Calculated properties

ScIn2N3 [Immm], neutral Sc vacancy, 30-atom cell, from the pure elements by vdW-DF-C09 (remark: doubtful: it includes the strain energy of another functional's geometry) -> formation energy 9.1 eV